{"compound": "substitutional N on the S site in freestanding 1T-PtS₂ monolayer", "method": "r2SCAN+rVV10", "remark": "such values missed their lab check", "(+/0) thermodynamic transition level above the valence band edge [eV]": -0.19, "donor ionization energy (+/0) [eV]": 2.25, "(+1/0) charge transition level relative to the vacuum level [eV]": -6.87, "acceptor ionization energy (0/-) [eV]": 1.84, "(0/-) thermodynamic transition level below the conduction band edge [eV]": 0.22, "(0/-1) charge transition level relative to the vacuum level [eV]": -4.83}
{"compound": "beta-Si₃N₄", "space_group": "No. 176", "system": "iridium in an interstitial position, net spin 0 μB at charge -1 and 1 μB at charge -2", "method": "HSE06", "remark": "one charge is never the lowest (negative U)", "(-/2-) thermodynamic transition level above the valence band edge [eV]": 4.95, "(-/2-) thermodynamic transition level below the conduction band edge [eV]": 0.81}
{"compound": "monoclinic HfO₂", "system": "selenium incorporated on the oxygen sublattice, in its lowest form at each charge", "method": "r²SCAN", "remark": "one charge would lose its carrier to a band; not checked against measurements", "acceptor ionization energy (0/-) [eV]": 4.66, "pressure coefficient of ε(0/-1) − E_V [meV/GPa]": 20, "rate of change with pressure of E_C − E_T for the (0/-1) level [meV/GPa]": -15}
{"compound": "4H-SiC", "space_group": "P63mc", "system": "Ca on C's site, on the 2b site with 4 Si neighbours at a mean 1.88 Å", "method": "G0W0@r2SCAN + r2SCAN relaxation energies", "remark": "the host's gap may be too narrow; not converged with the cell's size; not checked against measurements", "(2+/+) thermodynamic transition level above the valence band edge [eV]": 1.72, "(+/0) thermodynamic transition level above the valence band edge [eV]": 2.21, "acceptor ionization energy (0/-) [eV]": 2.58}
{"compound": "chromium atom replacing molybdenum next to a missing selenium atom in a free-standing 2H-MoSe₂ monolayer", "method": "dielectric-dependent range-separated hybrid r2SCAN", "remark": "such values missed their lab check", "(+/0) thermodynamic transition level above the valence band edge [eV]": 0.32, "donor ionization energy (+/0) [eV]": 2.11, "(+1/0) charge transition level relative to the vacuum level [eV]": -5.66, "acceptor ionization energy (0/-) [eV]": 1.30, "(0/-) thermodynamic transition level below the conduction band edge [eV]": 1.14, "(0/-1) charge transition level relative to the vacuum level [eV]": -4.69}
{"compound": "2H-MoS2", "space_group": "P63/mmc", "system": "interstitial Ti", "method": "DD-RSH-CAM", "remark": "a lower state may be missing; a less sure level; less sure for a partly filled d or f shell; a charge may not be stable; this method missed its lab check", "(3+/2+) thermodynamic transition level above the valence band edge [eV]": 0.06, "(3+/2+) thermodynamic transition level below the conduction band edge [eV]": 1.40}
{"compound": "free-standing 2H-WSe₂ ML with Hf at one W site and an H atom adsorbed beside it", "method": "r2SCAN+rVV10", "remark": "the same atoms are lower as another defect; such values missed their lab check", "acceptor ionization energy (0/-) [eV]": 0.55, "(0/-) thermodynamic transition level below the conduction band edge [eV]": 1.16, "(0/-1) charge transition level relative to the vacuum level [eV]": -4.80}
{"compound": "α-Al₂O₃", "system": "bromine incorporated on the oxygen sublattice, net spin 1 μB at charge +2 and 0 μB at charge +1, in a metastable form at charge +1", "method": "HSE06", "remark": "one charge is never the lowest (negative U)", "(2+/+) thermodynamic transition level above the valence band edge [eV]": 1.04, "(2+/+) thermodynamic transition level below the conduction band edge [eV]": 7.07}
{"compound": "t-ZrO₂", "system": "potassium incorporated on the zirconium sublattice", "method": "r2SCAN with HSE06 band edges", "remark": "the host's gap may be too narrow; the carriers probably lie mostly on the host's atoms", "(-/3-) thermodynamic transition level above the valence band edge [eV]": 1.71, "(-/3-) thermodynamic transition level below the conduction band edge [eV]": 4.00}
{"compound": "monoclinic ordered Hf₀.₅Zr₀.₅O₂", "space_group": "No. 7", "system": "hydrogen in an interstitial position paired with an oxygen self-interstitial, an ordered alloy, in its lowest form at each charge", "method": "r²SCAN", "remark": "not checked against measurements", "(-/3-) thermodynamic transition level above the valence band edge [eV]": 3.37, "pressure coefficient of ε(-1/-3) − E_V [meV/GPa]": 5, "rate of change with pressure of E_C − E_T for the (-1/-3) level [meV/GPa]": 8}
{"compound": "monoclinic InGaZnO₄", "space_group": "No. 10", "system": "silicon incorporated on the gallium sublattice paired with an oxygen self-interstitial, with its cations ordered, in its lowest form at each charge", "method": "HSE06", "remark": "not checked against measurements", "(+/-) thermodynamic transition level above the valence band edge [eV]": 2.15, "pressure coefficient of ε(+1/-1) − E_V [meV/GPa]": -11, "rate of change with pressure of E_C − E_T for the (+1/-1) level [meV/GPa]": 34}
{"compound": "rhombohedral ordered PbZr₀.₅Ti₀.₅O₃", "space_group": "No. 160", "system": "nitrogen in an interstitial position", "method": "G0W0@r2SCAN + r2SCAN relaxation energies", "remark": "a lower state may be missing; the host's gap is unsure; not converged with the cell's size; not checked against measurements", "acceptor ionization energy (0/-) [eV]": 1.77}
{"compound": "cubic BN", "space_group": "No. 216", "system": "tungsten incorporated on the boron sublattice", "method": "r2SCAN with HSE06 band edges", "remark": "spin-orbit coupling matters here, and is left out; less sure for a partly filled d or f shell; a charge may not be stable; an unsure finite-size correction; the host's gap may be too narrow", "(3+/2+) thermodynamic transition level above the valence band edge [eV]": 0.27, "(3+/2+) thermodynamic transition level below the conduction band edge [eV]": 5.52}
{"compound": "an adatom of Ti on free-standing monolayer 2H-MoTe2", "method": "r2SCAN+rVV10 + spin-orbit coupling", "remark": "the same atoms are lower as another defect; such values missed their lab check", "acceptor ionization energy (0/-) [eV]": 1.24, "(0/-) thermodynamic transition level below the conduction band edge [eV]": -0.20, "(0/-1) charge transition level relative to the vacuum level [eV]": -3.70}
{"compound": "N_S in free-standing monolayer 2H-WS₂ under 2% biaxial tensile strain", "method": "dielectric-dependent range-separated hybrid r2SCAN", "remark": "such values missed their lab check", "(+/0) thermodynamic transition level above the valence band edge [eV]": 0.22, "donor ionization energy (+/0) [eV]": 2.20, "(+1/0) charge transition level relative to the vacuum level [eV]": -6.10, "acceptor ionization energy (0/-) [eV]": 1.23, "(0/-) thermodynamic transition level below the conduction band edge [eV]": 1.19, "(0/-1) charge transition level relative to the vacuum level [eV]": -5.09}
{"compound": "alpha-Ga₂O₃", "system": "copper in an interstitial position", "method": "DD-RSH-CAM", "remark": "a lower state may be missing; less sure for a partly filled d or f shell; the host's gap may be too wide; this method missed its lab check", "(3+/2+) thermodynamic transition level above the valence band edge [eV]": 1.66, "(3+/2+) thermodynamic transition level below the conduction band edge [eV]": 4.24, "(2+/+) thermodynamic transition level above the valence band edge [eV]": 4.46, "(2+/+) thermodynamic transition level below the conduction band edge [eV]": 1.44}